Computed values

Tb₃Zn₂ in I4/mmm, No. 139 | r2SCAN+rVV10 | ΔEf -0.3 eV atom⁻¹
In₇Ga₈Al₁₆MoO₄₈ in C2, No. 5 | r2SCAN | ΔEf -2.5 eV atom⁻¹
Tb2Ni2Zn in Immm | r2SCAN | ΔEf -0.5 eV atom⁻¹
columbite MnNb₂O₆ | r2SCAN | ΔEf -2.8 eV atom⁻¹
Sc₁₅PdGe₃₂ in Cm, No. 8 | r2SCAN | ΔEf -0.5 eV atom⁻¹
protoenstatite (MgSiO₃) | r2SCAN | ΔEf -3.1 eV atom⁻¹ [experiment: formation enthalpy -3086.2 kJ/mol for Mg2Si2O6 (protoenstatite, 298 K)]
TiNi₁₅Al₄ in P4/mmm, No. 123 | r2SCAN | ΔEf -0.4 eV atom⁻¹
V₆IrGa in Pm3̄, No. 200 | r2SCAN | ΔEf -0.4 eV atom⁻¹
Na₂UGeO₆ in P2₁/m, No. 11 | r2SCAN+rVV10 | ΔEf -2.5 eV atom⁻¹
BaGe4O9 in P321 | r2SCAN+rVV10 | ΔEf -2.2 eV atom⁻¹
Sc₂₂Ge₂₀B in I4mm, No. 107, ISPIN = 1 | r2SCAN | ΔEf -0.9 eV atom⁻¹
Mn₁₃Fe₁₁O₃₂ in P1̄, No. 2 | r2SCAN+U | ΔEf -1.9 eV atom⁻¹
Fe₅Ni₃ in P4/mmm, No. 123 | r2SCAN | ΔEf -0.1 eV atom⁻¹
LiAlTiO₄ in Imma, No. 74 | r2SCAN | ΔEf -3.1 eV atom⁻¹
Na₈Li₁₆In₄₈N in Fmmm, No. 69, ISPIN = 1 | r2SCAN | ΔEf -0.2 eV atom⁻¹
Ag₄BiZn₇In₄Te₁₆ in I4̄, No. 82 | HSEsol | ΔEf -0.4 eV atom⁻¹
orthorhombic FeSi₂, ISPIN = 1 | r2SCAN+rVV10 | ΔEf -0.3 eV atom⁻¹ [experiment: FeSi2 (β-lebeauite, Cmce): formation enthalpy -0.28 eV/atom (298 K)]
KBaNi₄P₄ in P4/mmm, No. 123 | r2SCAN | ΔEf -0.7 eV atom⁻¹
Pr₂GeS in R3̄m, No. 166 | r2SCAN | ΔEf -1.7 eV atom⁻¹
ordered Hg₀.₅Zn₀.₅O in R3̄m, No. 166 | r2SCAN | ΔEf -1.0 eV atom⁻¹
TaGa in Cmcm, No. 63 | r2SCAN | ΔEf -0.3 eV atom⁻¹
Sn₃Te₄ in R3̄m, No. 166 | r2SCAN+rVV10 | ΔEf -0.3 eV atom⁻¹
CaPt4Ga2 in I4/mmm | r2SCAN | ΔEf -0.7 eV atom⁻¹
PdZr₇Ge₈O₃₂ in C2, No. 5 | r2SCAN | ΔEf -2.5 eV atom⁻¹
Cu2GeSeS2 in Imm2 | r2SCAN+rVV10 | ΔEf -0.4 eV atom⁻¹
Ti₃O₃N₂ in Cmcm, No. 63 | HSE06 | ΔEf -2.5 eV atom⁻¹
Ag₁₆Mg₈Ge₇SiO₃₂ in I4̄, No. 82 | r2SCAN | ΔEf -1.5 eV atom⁻¹
MgZn15Ge16P32 in I-4 | r2SCAN | ΔEf -0.3 eV atom⁻¹
Zr5O2N in C2/c | LDA | ΔEf -2.1 eV atom⁻¹
Sc₃Co₂Si₃ in Cmcm, No. 63 | r2SCAN | ΔEf -0.8 eV atom⁻¹
BaCoO₂ in P3₁21, No. 152 | r2SCAN | ΔEf -2.0 eV atom⁻¹
La2Pd5Cu5 in Cmmm | r2SCAN | ΔEf -0.5 eV atom⁻¹